[r²SCAN+rVV10] monoclinic C₈H₁₆Au₂N₈Ni in C2/m, #12: stiffness matrix element C11 = 82.0 GPa, stiffness matrix element C12 = 10.0 GPa, stiffness matrix element C13 = 6.1 GPa, stiffness matrix element C22 = 32.9 GPa, stiffness matrix element C23 = 9.4 GPa, stiffness matrix element C33 = 13.6 GPa
[DFT-r2SCAN] tetragonal ordered Mg₀.₂Cd₀.₈O in I4̄, #82: stiffness matrix element C16 = 13.5 GPa
[r²SCAN+U] monoclinic Mg1 Mn2 O12 V4 in C2, #5: stiffness matrix element C11 = 139 GPa, stiffness matrix element C12 = 70.6 GPa, stiffness matrix element C13 = 77.1 GPa, stiffness matrix element C22 = 98.7 GPa, stiffness matrix element C23 = 61.1 GPa, stiffness matrix element C33 = 110 GPa
[DFT-r2SCAN] orthorhombic As1 Ge1 Pd2 in Pmc2₁, #26: stiffness matrix element C11 = 152 GPa, stiffness matrix element C12 = 102 GPa, stiffness matrix element C13 = 105 GPa, stiffness matrix element C22 = 163 GPa, stiffness matrix element C23 = 109 GPa, stiffness matrix element C33 = 177 GPa
[r²SCAN+U] Sr2Fe2(PO4)3F2 in P-1: stiffness matrix element C45 = -5.0 GPa, stiffness matrix element C46 = 3.2 GPa, stiffness matrix element C56 = 14.1 GPa
[DFT-r2SCAN] orthorhombic Ba1 In4 Pd2 Sr1 in Amm2, #38: stiffness matrix element C11 = 84.9 GPa, stiffness matrix element C12 = 53.1 GPa, stiffness matrix element C13 = 25.8 GPa, stiffness matrix element C22 = 94.5 GPa, stiffness matrix element C23 = 37.7 GPa, stiffness matrix element C33 = 47.1 GPa
[DFT-r2SCAN] hexagonal O9 Si3 Sr1 Ti1 in P6̄c2, #188: stiffness matrix element C11 = 191 GPa, stiffness matrix element C12 = 66.6 GPa, stiffness matrix element C13 = 88.3 GPa, stiffness matrix element C33 = 242 GPa, stiffness matrix element C44 = 57.8 GPa
[r²SCAN+rVV10] monoclinic C₁₆H₁₆I₂O₁₄Zn₂ in C2, #5: stiffness matrix element C44 = 8.3 GPa, stiffness matrix element C55 = 19.5 GPa, stiffness matrix element C66 = 10.9 GPa, stiffness matrix element C15 = 11.6 GPa, stiffness matrix element C25 = -0.1 GPa, stiffness matrix element C35 = 17.6 GPa
[DFT-r2SCAN] orthorhombic Ca2 Ga1 Ir2 in Immm, #71: stiffness matrix element C11 = 172 GPa, stiffness matrix element C12 = 110 GPa, stiffness matrix element C13 = 51.3 GPa, stiffness matrix element C22 = 217 GPa, stiffness matrix element C23 = 53.0 GPa, stiffness matrix element C33 = 132 GPa
[DFT-r2SCAN] Rh3IrAl4 in Pmmm: stiffness matrix element C11 = 356 GPa, stiffness matrix element C12 = 157 GPa, stiffness matrix element C13 = 158 GPa, stiffness matrix element C22 = 385 GPa, stiffness matrix element C23 = 131 GPa, stiffness matrix element C33 = 384 GPa
[DFT-r2SCAN] monoclinic Al7 Au4 Y3 in C2/m, #12: stiffness matrix element C11 = 201 GPa, stiffness matrix element C12 = 60.7 GPa, stiffness matrix element C13 = 54.7 GPa, stiffness matrix element C22 = 205 GPa, stiffness matrix element C23 = 79.9 GPa, stiffness matrix element C33 = 174 GPa
[r²SCAN+rVV10] triclinic C₅H₆N₂O₄ in P1̄, #2: stiffness matrix element C24 = 1.7 GPa, stiffness matrix element C25 = 1.2 GPa, stiffness matrix element C26 = -12.8 GPa, stiffness matrix element C34 = 6.7 GPa, stiffness matrix element C35 = 9.7 GPa, stiffness matrix element C36 = -0.1 GPa
[DFT-r2SCAN] triclinic Co1 Ni1 Zr2 in P1̄, #2: stiffness matrix element C44 = 29.6 GPa, stiffness matrix element C55 = 33.5 GPa, stiffness matrix element C66 = 38.7 GPa, stiffness matrix element C14 = -1.6 GPa, stiffness matrix element C15 = 2.0 GPa, stiffness matrix element C16 = 1.4 GPa
[r²SCAN+rVV10] Rb3HTe in Pm-3m: stiffness matrix element C11 = 35.9 GPa, stiffness matrix element C12 = 6.0 GPa, stiffness matrix element C44 = 10.0 GPa
[DFT-r2SCAN] orthorhombic Co1 Si1 W1 in Pnma, #62: stiffness matrix element C11 = 427 GPa, stiffness matrix element C12 = 225 GPa, stiffness matrix element C13 = 145 GPa, stiffness matrix element C22 = 396 GPa, stiffness matrix element C23 = 227 GPa, stiffness matrix element C33 = 455 GPa
[r²SCAN+U] tetragonal Fe2 Ir1 O6 in P4₂/mnm, #136: stiffness matrix element C11 = 249 GPa, stiffness matrix element C12 = 186 GPa, stiffness matrix element C13 = 147 GPa, stiffness matrix element C33 = 335 GPa, stiffness matrix element C44 = 103 GPa, stiffness matrix element C66 = 161 GPa